DFT results

[r2SCAN] Mn3SiC (R-3m): total magnetic moment per atom = 0.00 μ_B/atom
[r2SCAN] Ni5Al3 (Cmmm): K0 = 188 GPa
[AFQMC on cohesion (with the RPA's size correction)] Mg2NbN3 (C2/c): auxiliary-field QMC cohesive energy E_coh = 5.342 eV atom⁻¹, relative correlation contribution to the cohesive energy = 46 %
[r2SCAN] LiCaPaF8 (Pmmm): mean atomic volume = 13.8 Å³ per atom